Simulation summary

ScInN2 (Pna21) / HSE / heat of formation -0.9 eV atom⁻¹
orthorhombic LaYO₃ (lanthanum yttriate) (Ibca, orthorhombic) / r²SCAN / calculated band-gap energy 3.8 eV
NdIr2 (Fd-3m), (100) surface / r²SCAN / surface energy σ 2.0 J m⁻²
MoGeSi (P4/nmm) / r²SCAN / modulus of rigidity (G) 171 GPa / Young modulus 396 GPa
pyrochlore lutetium hafnate / r²SCAN+rVV10 / modulus of rigidity (G) 104 GPa / Young modulus 265 GPa
L21 Co₂GaMn (331) / r²SCAN / surface energy σ 2.2 J m⁻²
monoclinic ordered Hf₀.₅Zr₀.₅O₂ (P2₁/c, monoclinic) / DD-r²SCANH with spin-orbit coupling / calculated band-gap energy 6.2 eV
FeIr3O8 (Immm) / r²SCAN / heat of formation -1.1 eV atom⁻¹
tetragonal Al₂GeTe (I4̄2d, tetragonal), Va_Ge× / r²SCAN+rVV10 / vacancy-induced Δμ_tot 0.00 Bohr magnetons
orthorhombic Ba₂Se₃Zn (Pnma, orthorhombic) / r²SCAN / K0 39 GPa
CeHf3O8 (P-1), (1-12) surface / r²SCAN / surface energy σ 1.1 J m⁻²
monoclinic OsSbTe (P2₁/c, monoclinic) / HSE / calculated minimum vertical gap between the valence and conduction bands 1.78 eV